two-step (AB) thermal ALD of Mo on single-crystal Mo(110), A = Mo(CO)6, B = CH3CH2OH (doses: 10 Pa for 2 s then 100 Pa for 10 s, with 5 s purges) was studied in a mean-field microkinetic model on optB88-vdW//rev-vdW-DF2 (worse than guessing on published processes) (remark: this model missed its lab check; the model has no sink for the precursor's carbon, so any that stays limits growth; saturation is unsure, as dense layers rebuild the surface; no growth of Mo, with solid C favoured; that may be false, as this functional puts deposition too far uphill; not yet steady; a gap in growth may be false, as a full layer can jam in the model), where its net GPC (Mo, 200 °C) equals 0.00 atoms/nm².